DFT results

We ran PBEsol on HSE06 geometries on Ir on Ga's site in wurtzite GaN in P63mc (charge -1, spin 3/2, about C3v symmetry, nucleus: Ga with 4 N at 1.90 to 1.97 Å, 3.15 Å from the atom with the most spin, mean of 3 alike) (remark: the isotropic part lacks core polarization) and found that its isotropic ⁶⁹Ga hyperfine coupling a is 16.2 MHz and its axial ⁶⁹Ga hyperfine coupling b (A∥ = a + 2b) is -0.98 MHz.
We ran r2SCAN on HSE06 geometries on antisite gallium on the phosphorus sublattice (GaP) in 3C-gallium phosphide (charge -1, spin 1/2, about Cs symmetry, nucleus: Ga with 4 P at 2.36 Å, 6.01 Å from the atom with the most spin, mean of 2 alike) (remark: the isotropic part lacks core polarization; in a test radical the isotropic part was over 25% off the all-electron value) and found that its isotropic ⁶⁹Ga hyperfine coupling a is 48.0 MHz and its axial ⁶⁹Ga hyperfine coupling b (A∥ = a + 2b) is 5.83 MHz.
When the calcium-lithium pair (CaGa–LiGa) in β-gallium oxide (charge -2, spin 1/2, on the Ga site with 4 O at a mean 1.84 Å and the Ga site with 6 O at a mean 2.00 Å, about C1 symmetry, nucleus: Ga with 6 O at 1.93 to 2.03 Å, 1.93 Å from the atom with the most spin) is calculated with PBEsol on HSE06 geometries (remark: the isotropic part lacks core polarization), the isotropic ⁶⁹Ga hyperfine coupling a is -85.1 MHz and the axial ⁶⁹Ga hyperfine coupling b (A∥ = a + 2b) is -0.73 MHz.
We ran HSE on the boron-hydrogen pair (B_Ga–H_i) in zinc-blende gallium arsenide in F-43m (charge 0, spin 1/2, about C3v symmetry, nucleus: Ga with 4 As at 2.45 to 2.46 Å, 10.49 Å from the atom with the most spin, mean of 3 alike) (remark: the isotropic part lacks core polarization) and found that its isotropic ⁶⁹Ga hyperfine coupling a is 5.90 MHz and its axial ⁶⁹Ga hyperfine coupling b (A∥ = a + 2b) is 0.14 MHz.